First-principles data

CrAlSi (I4mm) by r2SCAN meta-GGA → compression modulus 159 GPa
MnPtO3 (R-3) by r2SCAN+U → compression modulus 172 GPa
KZnAs (P63/mmc) by r2SCAN+rVV10 → compression modulus 38 GPa
Ta3SiC (Cmcm) by r2SCAN meta-GGA → compression modulus 256 GPa
WTe9O30 (R-3) by r2SCAN meta-GGA → compression modulus 107 GPa
Ac4IrCSeI (Pm) by r2SCAN meta-GGA → compression modulus 41 GPa
CoAl(BO3)2 (R-3) by r2SCAN+U → compression modulus 233 GPa
CaLaTiMoO6 (P21) by r2SCAN+U → compression modulus 178 GPa
Y2ScCS2 (P63/mmc) by r2SCAN meta-GGA → compression modulus 105 GPa
1T'''-molybdenum(IV) sulfide by r2SCAN+rVV10 → compression modulus 51 GPa; vs experiment: MoS2 (P63/mmc): bulk modulus = 53.4 GPa
alpha-Ti2Be17 by r2SCAN meta-GGA → compression modulus 131 GPa
MoTc6Ge (P-6m2) by r2SCAN meta-GGA → compression modulus 290 GPa
LiSc2Zn4Al (P4/mmm) by DFT (PBEsol) → compression modulus 78 GPa
SrGaC3 (P6/mmm) by r2SCAN meta-GGA → compression modulus 109 GPa
Ca3Pd3Al (Cmcm) by r2SCAN meta-GGA → compression modulus 61 GPa
CsReO4 (Pnma) by r2SCAN meta-GGA → compression modulus 16 GPa